Computed values

- TiGeSi2N4O2 (P1), -1% uniaxial strain along [010]: DFT-PBEsol (remark: doubtful) electron band mass 1.37 m₀
- cubic perovskite GaBiO3: DFT-PBEsol electron band mass 0.19 m₀
- PbSe2O5 (P21/c): DFT-PBEsol (remark: doubtful) electron band mass 1.85 m₀
- Cd5Hg3S7Se (R3m): LAK electron band mass 0.10 m₀
- NaCl-type KBr: DFT-PBE electron band mass 0.38 m₀ [measured: electron mass = 0.7 m_e (polaron, cyclotron resonance)]
- VTa3O10 (Pm): PBE+U (remark: doubtful) electron band mass 2.15 m₀
- ordered Cd0.5Zn0.5S (P3m1), +1.5% biaxial strain in the (11-20) plane: DFT (LDA) electron band mass 0.14 m₀
- Sc2InGaSe6 (R3): rVV10 (remark: doubtful: the gap is so narrow that the bands may be inverted) electron band mass 0.44 m₀
- BeBrCl (Ima2), +1% uniaxial strain along [001]: DFT (LDA) electron band mass 0.32 m₀
- ordered Ge0.5Si0.5O2 (P21212): PBEsol+D3 electron band mass 0.33 m₀
- Lu2ScAlO6 (I4/m), at 16 GPa: mBJ electron band mass 0.89 m₀
- LiGaC (F-43m): BLYP electron band mass 0.32 m₀
- MgO (Fm-3m): PBEsol+D3 electron band mass 0.33 m₀
- Ba3SrTa2O9 (P-3m1), +1.6% biaxial strain in the (11-20) plane, other dimensions held: DFT-r2SCAN electron band mass 0.77 m₀
- Sn3N4 (P31c): RPBE electron band mass 0.11 m₀
- SnCs2Br3I3 (R3m), -2% biaxial strain in the (11-20) plane: DFT-r2SCAN electron band mass 0.30 m₀
- WSnO5 (Pmc21): DFT-PBEsol electron band mass 0.37 m₀
- zinc-blende GaN (F-43m), +2.25% uniaxial strain along [001], other dimensions held: r²SCAN+D3(BJ) electron band mass 0.16 m₀ [measured: unstrained GaN (zincblende, F-43m): electron mass = 0.15 m_e (band edge)]
- ordered MgSe0.75Te0.25 (P3m1): DFT-PBEsol electron band mass 0.19 m₀
- orthorhombic SiS2: PBE+D3(BJ) electron band mass 0.90 m₀
- K2SeBr6 (Fm-3m), -0.5% uniaxial strain along [110]: rSCAN (remark: doubtful) electron band mass 0.35 m₀
- SnSi7C8 (Pm), +1.5% biaxial strain in the (001) plane: SCAN (remark: doubtful) electron band mass 0.36 m₀
- lonsdaleite (C) (P63/mmc), +0.8% biaxial strain in the (0001) plane: RPBE electron band mass 0.39 m₀ [measured: unstrained C (diamond, Fd-3m): electron mass = 0.386 m_e (single crystal, conductivity, time-resolved cyclotron resonance)]
- ordered Sn0.625Ge0.375O (Cm): DFT (LDA) electron band mass 0.38 m₀